AuCuHgI₄ in P222; PBE (remark: without LO-TO splitting); top zone-centre optical mode 128 cm^-1